Simulation summary

a mean-field microkinetic model on rev-vdW-DF2 (worse than guessing on published processes) predicts that thermal-mode ALD Mo on Mo(110) (precursor: MoO2I2, co-reactant: NH3) (doses: 10 Pa for 2 s then 100 Pa for 10 s, with 5 s purges) (remark: this model missed its lab check; saturation is unsure, as dense layers rebuild the surface; no growth of Mo, with solid MoO2 favoured; that may be false, as this functional puts deposition too far uphill) has a net Mo growth per cycle (400 °C) of 0.00 atoms/nm².